{"compound": "α-cristobalite SiO2(101) with 4.9 single silanols per nm²", "system": "surface O atom (bonded to Si, and to Hf of the adsorbate; 0.1 Å above the adsorbate-free surface's top heavy atom) beside reacted Hf(NEtMe)4 (turned into C12H34HfN4 (with H2 from the slab, on O)), coverage 0.61 per nm²", "method": "r2SCAN on r2SCAN+rVV10 geometries", "remark": "other products may be lower", "Bader charge of O (ground state) [e]": -1.47, "Bader charge of O (with the core hole, counting its charge) [e]": -0.84}